Simulation summary

ωB97X-D3(BJ) predicts that the gas-phase protonolysis TS for SiH2I2 + (CH3)3CNH2 → SiHI2NHC(CH3)3 + H2 (singlet path) has a magnitude of the imaginary frequency of 1574 cm-1, a Si-H distance (additional bond between the two reactants) of 1.85 Å, a Si-H Mayer bond order (additional bond between the two reactants) of 0.20 and a total Hirshfeld charge on the first reactant's atoms of -0.18 e.
r2SCAN predicts that the point defect B_O in inverse spinel O4SnZn2 [P4_122] (on the 8d site with 2 Zn + 2 Sn neighbours at a mean 2.11 Å) has a distance from the B atom to its nearest neighbour, O (charge +5) of 1.39 Å, a displacement of the B atom from the lattice site (charge +5) of 1.97 Å, a distance from the B atom to its nearest neighbour, O (charge +3) of 1.37 Å and a displacement of the B atom from the lattice site (charge +3) of 2.61 Å.
r2SCAN ΔSCF on r2SCAN+rVV10 geometries predicts that a C atom (in C2H5N; bonded to 2 H and N, and to 2 Ta of the surface) of reacted SiMe2(NMe2)2 (split into C4H12NSi (on Ta), C2H5N (on Ta) and H (on Ta)) on adsorbate-free Ta (110) facet (coverage 0.81 per nm²) (remark: its lab check passed, but had no case like this; other products may be lower) has a core-level C 1s binding energy (from the Fermi level, calibrated to one measured line) of 284.81 eV.
optB88-vdW//rev-vdW-DF2 predicts that C2H5* + O* -> C2H4* + OH* on Ir (100) (remark: the same calculation in rev-vdW-DF2 missed its lab check; a lower path, on which other bonds change too, may exist) has an activation barrier from the separately adsorbed reactants of 0.82 eV.
r2SCAN on HSE06 geometries predicts that the point defect Rh_C in cubic C [Fd-3m] (charge 0, spin 1/2, about C3v symmetry, nucleus: C with 3 C at 1.49 Å and 1 Rh at 1.83 Å, with the most spin) (remark: in a test radical the isotropic part was over 25% off the all-electron value) has an isotropic ¹³C hyperfine coupling a of 70.8 MHz and an axial ¹³C hyperfine coupling b (A∥ = a + 2b) of 44.5 MHz.
LAK on r2SCAN geometries gives a Zn atom (bonded to 4 O; 3.27 Å from the defect) at an O vacancy (charge +2; the missing O was bonded to 1 Ga and 2 Zn; nearest metals Zn at 2.1 Å, Zn at 2.1 Å, Ga at 2.5 Å, Zn at 2.9 Å and Zn at 3.3 Å) in amorphous GaZnO_x (Ga/Zn = 1/2) (remark: such values missed their lab check; a learned potential made the glass; includes a lasting rearrangement of the glass) a quadrupole coupling C_Q of ⁶⁷Zn of 15.4 MHz.
HSE06 on r2SCAN geometries predicts that an O atom (bonded to 2 In and 1 Ga; 2.94 Å from the defect) at an O vacancy holding one H (charge +1; as H on metal; the missing O was bonded to 3 In and 1 Zn; nearest metals In at 2.1 Å, In at 2.2 Å, Zn at 2.6 Å, In at 2.7 Å and Zn at 2.9 Å) in amorphous In-Ga-Zn oxide (In:Ga:Zn = 3:1:1) (remark: such values missed their lab check; a learned potential made the glass; the sign means little, as η is near 1) has a quadrupole coupling C_Q of ¹⁷O of -3.83 MHz.
HSE06 ΔSCF on r2SCAN+rVV10 geometries predicts that a C atom (in C2H6N; bonded to 3 H and N; one of 2 alike) of reacted Sn(NMe2)4 (split into C6H18N3Sn (on Ge) and C2H6N (on Ge)) on bare Ge(100), with buckled dimers (p(2×2)) (coverage 0.78 per nm²) (remark: not checked against measurements; other products may be lower) has a core-level C 1s binding-energy shift (relative to C bonded to 3 H and N in gaseous Sn(NMe2)4) of -1.16 eV.